AuPbAs (space group P213) | hybrid DFT (HSE06) | formation energy from the elements: 0.0 eV atom⁻¹
K2MgBr2Cl2 (space group I4/mmm) | hybrid DFT (HSE06) | formation energy from the elements: -2.0 eV atom⁻¹
sodium oxide (space group P6_3mc) | PBEsol+D3(BJ) (remark: doubtful: it includes the strain energy of another functional's geometry) | formation energy from the elements: -1.2 eV atom⁻¹; vs measured: Na2O (Fm-3m): formation enthalpy -415.9 kJ/mol (298 K)
MgRh4Al3 (space group I4/mmm) | DFT (PBEsol) | formation energy from the elements: -1.0 eV atom⁻¹
In5GaAl2N4P4 (space group Pm) | DFT (r2SCAN) | formation energy from the elements: -0.3 eV atom⁻¹
Hf5ZrSe3 (space group R3) | DFT (LDA) | formation energy from the elements: -0.8 eV atom⁻¹
Hf5Sb4 (space group I4/m) | MACE-MPA-0 (machine-learned potential) | formation energy from the elements: -0.5 eV atom⁻¹
GdCuSTe (space group R-3m) | PET-OMat-S (machine-learned potential) | formation energy from the elements: -1.2 eV atom⁻¹
In3PAs2 (space group Immm) | RPA@r2SCAN | formation energy from the elements: -0.1 eV atom⁻¹
MgHf2N (space group R-3m), initial symmetry R-3m | RPA@r2SCAN | formation energy from the elements: -0.8 eV atom⁻¹
CaSnBi2O8 (space group Cmmm) | DFT (PBEsol) | formation energy from the elements: -1.5 eV atom⁻¹
CdMg7S6Se2 (space group P3m1) | PBEsol+D3(BJ) (remark: doubtful: it includes the strain energy of another functional's geometry) | formation energy from the elements: -1.3 eV atom⁻¹
PtCuGaIn (space group F-43m) | hybrid DFT (HSE06) | formation energy from the elements: -0.3 eV atom⁻¹
TaNbCo5Ni (space group P4/mmm) | PET-OMat-S (machine-learned potential) | formation energy from the elements: -0.2 eV atom⁻¹
Ti2NbCo3 (space group Amm2) | BEEF-vdW (remark: doubtful: it includes the strain energy of another functional's geometry) | formation energy from the elements: 0.1 eV atom⁻¹
Sr2Au6In (space group Fm-3m) | DFT (PBEsol) | formation energy from the elements: -0.5 eV atom⁻¹
C4H12AgN2O6 (space group C2/c) | TM (remark: doubtful: it includes the strain energy of another functional's geometry) | formation energy from the elements: -0.6 eV atom⁻¹
Cs2LiAgBr2Cl2 (space group Pmm2) | DFT (LDA) (remark: doubtful: it includes the strain energy of another functional's geometry) | formation energy from the elements: -1.7 eV atom⁻¹
VBBiO (space group P4/nmm) | DFT (LDA) (remark: doubtful: it includes the strain energy of another functional's geometry) | formation energy from the elements: -0.2 eV atom⁻¹
RbTe3 (space group C2/m) | vdW-DF-cx (remark: doubtful: it includes the strain energy of another functional's geometry) | formation energy from the elements: -0.4 eV atom⁻¹
CoAg2AuIn2 (space group P-4m2) | DFT (LDA) (remark: doubtful: it includes the strain energy of another functional's geometry) | formation energy from the elements: 0.1 eV atom⁻¹
Sr2GaNbO6 (space group I4/m) | MACE-MPA-0 (machine-learned potential) | formation energy from the elements: -2.8 eV atom⁻¹
HfVS2Se2 (space group P-3m1) | DFT (LDA) | formation energy from the elements: -1.2 eV atom⁻¹
Ta3NbW2Pt2 (space group Pmm2) | DFT (r2SCAN) | formation energy from the elements: -0.3 eV atom⁻¹
chalcopyrite copper gallium sulfide (space group I-42d) | DFT (PBEsol) | formation energy from the elements: -0.6 eV atom⁻¹
CaBi4O6Br2 (space group I4/mmm) | r2SCAN+D3(BJ) | formation energy from the elements: -1.6 eV atom⁻¹
CrFe3 (space group P6_3/mmc) | DFT (r2SCAN) (remark: doubtful: it relaxed to a cell whose proportions differ from the given one's by over 8%) | formation energy from the elements: 0.2 eV atom⁻¹
CaPdAgSn2 (space group C2) | optB88-vdW (remark: doubtful: it includes the strain energy of another functional's geometry) | formation energy from the elements: -0.4 eV atom⁻¹
YAuO2 (space group P6_3/mmc) | DFT (r2SCAN) | formation energy from the elements: -2.5 eV atom⁻¹
AgSmO2 (space group R-3m) | MACE-MPA-0 (machine-learned potential) | formation energy from the elements: -2.2 eV atom⁻¹
CdAc2O4 (space group I4/mmm) | DFT (PBEsol) | formation energy from the elements: -2.5 eV atom⁻¹
KSnP (space group P6_3mc) | PET-MAD-S 1.6 (machine-learned potential) | formation energy from the elements: -0.5 eV atom⁻¹